Computed values

Within DFT-PBEsol, HfSi (space group P63/mmc) is found to have a unit-cell edge length a of 3.683 Å, a length of lattice vector c of 6.629 Å, a calculated density of 8.810 g/cm³, a mean distance to the closest neighbouring atom of 2.696 Å, a shortest Si–neighbor distance in the first coordination shell of 2.696 Å and a maximum distance from Si to its first-shell neighbors of 2.696 Å. In experiments on HfSi (FeB type, Pnma), the density is 10.27 g/cm³.
Al8P3As5 (space group Pm) (-3.6% uniaxial strain along [001]) was studied in DFT-PBEsol, where its lowest optical phonon frequency at Γ (imaginary shown as negative) equals 57.75 cm⁻¹.
Within DFT-PBE, tetragonal Pb2ZrTiO6 (space group I4mm) is found to have a calculated minimum direct band gap of 2.529 eV.
hexagonal TaMoSe4 (space group P-6m2) was studied in vdW-DF-cx, where its mean atomic volume equals 21 Å³ per atom.
tetragonal Ga2PN (space group P-4m2) was studied in HSE06+D3(BJ)-ATM, where its calculated minimum direct band gap equals 0.315 eV.
Within PBE+D3(BJ), rhombohedral In2SeS (space group R3m) ((0001)-plane biaxial strain: +1.5%) is found to have a (0001) out-of-plane strain of -1.281 %.
Within GW (G₀W₀@PBE), tetragonal YTaO4 (space group P-4m2) is found to have a calculated E_gap of 3.8 eV. When YTaO4 (phase not stated) is measured, the optical gap is 5.1 eV (undoped, absorption and luminescence spectra).
Within WC, monoclinic HfTi7Si7Ge (space group Pm) is found to have a D(E) averaged from about 0.4 eV below to about 0.4 eV above E_F of 0.408 states/eV per atom.
Within PBE0, trigonal GaAlN2 (space group P3m1) is found to have a calculated minimum direct band gap of 4.868 eV.
Mg5S4Se (space group Cm) was studied in DFT-PBEsol, where its mean atomic volume equals 23 Å³ per atom.
Within DFT-PBE, tetragonal ScSi2NbO8 (space group I-4m2) is found to have a lowest optical phonon frequency at Γ (imaginary shown as negative) of 139.1 cm⁻¹, a mean electronic dielectric constant ε_∞ of 4.703, an isotropically averaged refractive index n(λ → ∞) of 2.169 and an extraordinary minus ordinary refractive index of 0.069.
monoclinic SnSi3O8 (space group P2/m) (uniaxial strain ε = +1.5% along [001]) was studied in PET-OMAD-S (machine-learned potential), where its total energy per atom referenced to zero strain equals 1.640 meV per atom and its axial stress under uniaxial loading (tensile positive) equals 3.922 GPa.